We ran r2SCAN on RbLa9Ir4O24 (I4/m) and found that its magnetic moment is 0.00 μB per atom.

We ran r²SCAN+U on the thallium nickel chloride TlNiCl3 (P63/mmc) and found that its magnetic moment is 0.00 μB per atom.

Experimentally, Fe3Al (Fm-3m) has a saturation moment per atom of 1.3 μB. We ran r2SCAN on Fe3Al (triiron aluminide) (P4/mmm) and found that its magnetic moment is 1.86 μB per atom.

When V14MoRh intermetallic (P4/mmm) is calculated with r2SCAN, the magnetic moment is 0.10 μB per atom.

We ran r²SCAN+U on VSbO2Cl (P21/m) and found that its magnetic moment is 0.00 μB per atom.

When Tl2Co3AcF12 (R-3) is calculated with r²SCAN+U, the magnetic moment is 0.56 μB per atom.

When Cs2PuBr4F2 (P-1) is calculated with r²SCAN+U, the magnetic moment is 0.44 μB per atom.

We ran r2SCAN on Hf2FeIr2CuGa2 (P-4m2) and found that its magnetic moment is 0.00 μB per atom.

We ran r²SCAN+U on Rb2UI4F2 (C2/m) and found that its magnetic moment is 0.22 μB per atom.

When the cesium sodium protactinium selenide Cs4NaPa3Se8 (R-3m) is calculated with r²SCAN+rVV10, the magnetic moment is 0.00 μB per atom.

When NiAu2GeO4 (P2/m) is calculated with r²SCAN+U, the magnetic moment is 0.00 μB per atom.

When the scandium cobalt telluride Sc5Co2Te (I4/mcm) is calculated with r2SCAN, the magnetic moment is 0.13 μB per atom.